First-principles data

## Au₂ZnO₄ (No. 141)
revPBE+D3(BJ) results
formation energy: -0.19 eV per atom

## ScGe2TaO6 (Fm-3m), at 12 GPa
SevenNet-l3i5 (machine-learned potential) results
volume: 12.2 Å³ per atom

## PbCaSn2O6 (P4/mmm), at 4 GPa
LDA results
calculated smallest direct gap: 1.963 eV

## TiMo (Pm-3m)
GGA-PBEsol results
calculated band gap: 0.00 eV

## CdZnSSe (No. 25)
r²SCAN results
density: 5.010 g/cm³
mean distance to the nearest neighbour: 2.436 Å
lattice constant a: 4.027 Å
lattice constant b: 4.079 Å
lattice constant c: 5.827 Å
mean distance from the Zn site to its 4 nearest neighbours: 2.415 Å

## FeNi (No. 221)
GGA-PBEsol results
net magnetic moment: 1.76 μB per atom
experimental value: Fe0.5Ni0.5 (alloy, Fm-3m): saturation moment per atom = 1.56 μB (single crystal, 300 K, disordered, volume magnetization)

## zinc-blende GaP (F-43m), -1% uniaxial strain along [110]
PBE+D3 results
hole mass (harmonic mean over directions): 0.227 m_e
energy relative to the unstrained cell: 0.898 meV/atom
uniaxial stress, positive in tension: -1.367 GPa
experimental value: unstrained GaP (F-43m): hole mass = 0.6 m_e (weighted average)

## rocksalt titanium(III) nitride, uniaxial strain ∥ [001]: +1.6%, transverse dimensions constant
GGA-PBEsol results
mean distance to the nearest neighbour: 2.103 Å
shortest distance from Ti to its first shell of neighbours: 2.103 Å
longest distance from Ti to its first shell of neighbours: 2.137 Å

## CuZn₅O₆ (No. 8)
MACE-MPA-0 (machine-learned potential) results
lowest optical phonon at the zone centre (negative if imaginary): 71.59 cm⁻¹

## L12 MnNi3 (Pm-3m)
r2SCAN+rVV10 results
formation energy: -0.21 eV per atom

## cubic SrTiO3 (Pm-3m)
GGA-PBEsol results
remark: doubtful
lowest optical phonon at the zone centre (negative if imaginary): -70.18 cm⁻¹

## Rb₂KMnO₃ (No. 12)
PBE+U results
largest spin moment on one atom: 3.750 μB

## Zn₇Se₂Te₅ (No. 160)
PET-OMat-S (machine-learned potential) results
elastic constant C44: 18.37 GPa
Poisson's ratio (Hill average): 0.292
longitudinal speed of sound in a polycrystal: 3.702 km/s
transverse speed of sound in a polycrystal: 2.005 km/s
elastic Debye temperature: 219.8 K

## FeCo2Ni (P4/mmm)
EAM (force field) results
bulk modulus: 161 GPa

## Ge₃Sn₃N₈ (No. 6), under uniaxial strain of -2% in the [001] direction
GGA-PBE results
energy relative to the unstrained cell: 1.982 meV/atom
uniaxial stress, positive in tension: -1.859 GPa

## face-centered cubic palladium
CHGNet 0.3.0 (machine-learned potential) results
bulk modulus: 161 GPa
experimental value: bulk modulus = 189 GPa (isothermal)

## GaAlN₂ (No. 156), +0.5% biaxial strain parallel to (0001)
PET-OMat-S (machine-learned potential) results
energy relative to the unstrained cell: 0.730 meV/atom
mean in-plane stress, positive in tension: 2.074 GPa

## TaSF2 (P4/mmm), -1% biaxial strain in the (001) plane
PET-MAD-S 1.6 (machine-learned potential) results
volume: 19.0 Å³ per atom

## Sn₂GeSi (No. 6), under uniaxial strain of -1% in the [001] direction
r²SCAN results
volume: 27.8 Å³ per atom

## Cd₅S₄Se (No. 160)
GGA-PBE results
density: 4.764 g/cm³
mean distance to the nearest neighbour: 2.578 Å
lattice constant a: 4.232 Å
lattice constant c: 51.87 Å
mean distance from the Cd site to its 4 nearest neighbours: 2.593 Å

## CrIr₃ (No. 221)
MACE-MPA-0 (machine-learned potential) results
remark: without LO-TO splitting
highest zone-center phonon frequency: 183 cm⁻¹

## FeSbTe4 (P2/m), +5.4% shear strain between [010] and [001]
rev-vdW-DF2 results
density of states within about 0.2 eV of the Fermi level: 0.586 states/eV per atom
energy relative to the unstrained cell: 8.992 meV/atom
shear stress: 1.986 GPa

## dicopper selenide (No. 224)
PBEsol+D3(BJ) results
mean electron effective mass: 0.28 electron masses

## WCoCuAl (No. 25)
SCAN results
density of states within about 0.2 eV of the Fermi level: 0.497 states/eV per atom
mean Fermi velocity: 4.073 10⁵ m/s

## RbNb₂O₆ (No. 227), fixed RbW₂O₆ cell
LDA results
mean distance to the nearest neighbour: 2.074 Å
mean distance from the Nb site to its 6 nearest neighbours: 1.941 Å

## CdZnS2 (P-4m2)
BLYP results
remark: without LO-TO splitting
highest zone-center phonon frequency: 282 cm⁻¹

## InCuAl₂O₄ (No. 187)
MACE-MPA-0 (machine-learned potential) results
volume: 11.4 Å³ per atom

## LiScCu2O4 (P4/mmm)
AM05 results
density of states within about 0.2 eV of the Fermi level: 0.202 states/eV per atom

## indium(II) sulfide, ultrathin sheet, ε = +2.4% along the shortest lattice translation, zero transverse strain
HSE06 results
calculated band gap: 2.63 eV

## ZnSiN2 (R3m), +2.4% biaxial strain in the (0001) plane
GGA-PBEsol results
calculated band gap: 0.46 eV

## VS2, sheet, +2% biaxial strain in its plane
GGA-PBE results
largest spin moment on one atom: 0.931 μB
energy relative to the unstrained cell: 8.682 meV/atom
mean in-plane stress, positive in tension: 2.432 N/m

## SrZrO3 (Pm-3m), on the lattice of BaZrO3
HSE06@PBE results
calculated band gap: 5.06 eV